DFT results

- Cu3AgHf2S4Se2 (space group P1): r2SCAN meta-GGA reciprocal of the direction-averaged inverse hole effective mass 0.869 m_0